B3LYP-D4/C-PCM run on the transition state in the aqueous cleavage of the W-O bond of WO2(OH)-OWO2OH (a cluster model of WO3) by acid hydrolysis with H3O⁺, no further explicit waters, etchant at 1 mol/L, hydrolysis; at this point: W-O breaks finished: interatomic distance r(W-O) for the bond to the departing group = 3.012 Å, magnitude of the imaginary vibrational frequency = 82 cm^-1
B3LYP-D4/C-PCM run on TS3 for W–O bond cleavage in WO2(OH)-OWO2OH (WO3 cluster model) by aqueous HF2⁻, 4 further explicit waters, etchant at 1 mol/L, a path on which the metal first binds the new group; at this point: H transfer finished: interatomic distance r(W-O) for the bond to the departing group = 2.319 Å, magnitude of the imaginary vibrational frequency = 256 cm^-1
B3LYP-D4/C-PCM run on the second transition state in the aqueous cleavage of the W-O bond of WO2(OH)-OWO2OH (a cluster model of WO3) by HF, 6 further explicit waters, etchant at 1 mol/L, a path on which the metal first binds the new group; at this point: H transfer finished: interatomic distance r(W-O) for the bond to the departing group = 2.158 Å, magnitude of the imaginary vibrational frequency = 659 cm^-1
ωB97X-D3(BJ) run on gas-phase reaction WCl6 + CH3CH2OH → W(CH3CH2O)Cl5 + HCl finished: r(W–O) for the bond formed in the first product = 1.80 Å, Mayer bond order between the newly bonded W and O atoms in the first product = 1.33, first product's Hirshfeld charge on tungsten = 0.62 e, interatomic distance R(H-Cl) of the newly created bond in the second product = 1.28 Å, MBO(H–Cl) for the new bond in the second product = 0.99